We ran r2SCAN on Cd-doped ZnO (P63mc, 6.25% of Zn sites substituted, 2.6×10²¹ cm⁻³) (periodic neutral impurities, r2SCAN lattice of the undoped host, spin-orbit coupling neglected) (remark: the same calculation in HSE06 missed its lab check) and found that its computed dopant-induced band-gap change ΔE$_{g}$ between host-derived band edges is -0.118 eV.